First-principles data

At the PBEsol on HSE06 geometries level, tungsten at the zirconium position in monoclinic O₂Zr in P2₁/c (charge +1, spin 1/2, about C1 symmetry, nucleus: Zr with 7 O at 2.05 to 2.27 Å, 3.44 Å from the atom with the most spin) (remark: not checked against measurements) shows a quadrupolar coupling constant of ⁹¹Zr of -25.1 MHz.